First-principles data

compound; case; theory; remark; result
outward N diffusion at Ti₅Si₃(0001) (Si/Ti termination); N coverage 4.2 nm⁻² (2 per cell), least strongly bound atom, lowest-energy site at depth 2.15–4.3 Å → lowest-energy subsurface site at depth ≤ 2.15 Å, others stay on the surface; rev-vdW-DF2; not checked against measurements; "ZPE-uncorrected overall barrier 3.40 eV; ZPE correction to the activation energy -0.02 eV; pre-exponential factor at 300 °C 7e+12 s⁻¹"
hydroxylated α-Al2O3(0001), with 15.3 bridging OH per nm²; reaction O-H* + Ga2Cl6 → O-Ga2Cl5* + HCl (first ligand exchange), 1.37 nm² cell; ωB97M-V//r2SCAN+rVV10; "r2SCAN+rVV10 missed its lab check on barriers; a barrierless path may exist; a higher saddle may lie on the way; other bonds change too; the path ends above the lowest product, and the step's own rise may be far lower"; overall energy barrier including desorption (largest rise from any state to a later one) 1.40 eV
hydroxylated (101) surface of α-cristobalite SiO₂, 4.9 OH nm⁻², all single silanols; reaction O-H* + Co(acac)3 → O-Co(acac)2* + Hacac (first ligand exchange), cell cross-section 1.63 nm² parallel to the surface; rev-vdW-DF2//r2SCAN+rVV10; "r2SCAN+rVV10 missed its lab check on barriers; the saddle may be that of another motion"; overall energy barrier including desorption (largest rise from any state to a later one) 1.68 eV
inward diffusion of P at the Mo(111) surface; 1.9 P atoms/nm², from its most stable site on the surface to that 2.15 to 4.3 Å deep; RPBE on rescaled rev-vdW-DF2 geometries; "not checked against measurements; run without spin, though it may be magnetic; the saddle leads to a state with a displaced host atom"; ZPE-uncorrected overall barrier 5.57 eV
O diffusion toward the bulk at the Ru(10-10) surface; 14.4 oxygen adatoms per square nanometer (10 per cell), all left on the surface but the most weakly bound, which moves from its best buried site no deeper than 2.15 Å to its best site 2.15 to 4.3 Å deep; BEEF-vdW on rescaled rev-vdW-DF2 geometries; not checked against measurements; ZPE-uncorrected overall barrier 2.12 eV
F diffusing outward at the Rh(110) surface; initial state: most stable subsurface site down to 2.15 Å, final state: most stable surface site, 1.6 F atoms nm⁻²; r2SCAN+rVV10 on rescaled rev-vdW-DF2 geometries; "not checked against measurements; a host atom moved far off its site; the saddle leads to a state with a displaced host atom"; ZPE-uncorrected overall barrier 0.46 eV